tetragonal MgSc₂Rh (P4/mmm) was studied in DFT-PBEsol, where its volume equals 19.6 Å³ per atom.
monoclinic Ir₃AgCu₄ (Cm) was studied in DFT-r2SCAN, where its volume equals 13.5 Å³ per atom.
Within DFT-HSE06, trigonal HgMg₂S₂Te (P3m1) (uniaxial strain ε = +0.5% along [0001]) is found to have a volume of 26.9 Å³ per atom.
trigonal Ba₂AlGaSn₂H₂ (P3m1) (uniaxial strain ε = +1.5% along [0001]) was studied in DFT-r2SCAN, where its volume equals 24.6 Å³ per atom.
tetragonal Ni₄SnSb (P4mm) was studied in r2SCAN+rVV10, where its volume equals 14.0 Å³ per atom.
orthorhombic Sr₃Zn₂Sn₂ (Immm) (-1.5% isotropic strain within the (001) plane) was studied in DFT-r2SCAN, where its volume equals 30.4 Å³ per atom.
orthorhombic CaPb₂Zr₃O₉ (Cmmm) (P = 4.5 GPa) was studied in DFT-PBEsol, where its volume equals 13.7 Å³ per atom.
monoclinic TaAlSi (P2₁/m) (+1.5% isotropic strain within the (010) plane) was studied in DFT-PBEsol, where its volume equals 15.5 Å³ per atom.
Within MACE-MPA-0 (machine-learned potential), Ag2CuAsS4 (C2) is found to have a volume of 21.6 Å³ per atom.
Within vdW-DF-cx, trigonal MnNiCl₆ (P3̄1m) is found to have a volume of 21.0 Å³ per atom.
RbNaBa2P2 (P-4m2) was studied in DFT-HSE06, where its volume equals 35.9 Å³ per atom.
Within rev-vdW-DF2, Sr2N (R-3m) is found to have a volume of 29.6 Å³ per atom.
tetragonal Sc₄Ru₃Pd (I4/mmm) was studied in DFT-PBEsol, where its volume equals 16.1 Å³ per atom.
Within DFT-HSE06, triclinic CsB₃S₅ (P1) is found to have a volume of 24.2 Å³ per atom.
Within DFT-PBEsol, triclinic Ni₆In₂Sn₄BiSb (P1) is found to have a volume of 17.8 Å³ per atom.
Within DFT (LDA), tetragonal lead ferrotantalate (P4/mmm) (remark: not the ground state; doubtful) is found to have a volume of 11.9 Å³ per atom.